Calculated properties

## SrSn2Te3 (Pmc21)
PBEsol results
lowest optical-branch frequency at the BZ center (negative for an imaginary mode): 28.84 cm⁻¹